Compound & System & Method & Remark & E$_{elec}$(products) − E$_{elec}$(reactants) [eV] & Reaction free energy ΔG(T = 200 °C, p$_i$ = 1 bar for each gas) [eV] & Reaction free energy ΔG(T = 300 °C, p$_i$ = 1 bar for each gas) [eV] & Reaction free energy ΔG(T = 400 °C, p$_i$ = 1 bar for each gas) [eV] \\
\hline
MoO$_2$Br$_2$/CH$_3$OH process for Mo, MoO$_2$Br$_2$(g) + 3 CH$_3$OH(g) → Mo(s) + 3 HCHO(g) + 2 HBr(g) + 2 H$_2$O(g) & - & r2SCAN+rVV10//rev-vdW-DF2 & this method missed its lab check, putting depositions too far uphill & 4.46 & 2.07 & 1.67 & 1.27 \\
reaction Ru(CH2CHCH2)2(cod)(g) + 14 HCOOH(g) → Ru(s) + 28 CO(g) + 25 H2(g) & cod: 1,5-cyclooctadiene & r2SCAN+rVV10//rev-vdW-DF2 & this method missed its lab check, putting depositions too far uphill & 38.19 & 6.35 & 1.05 & -4.28 \\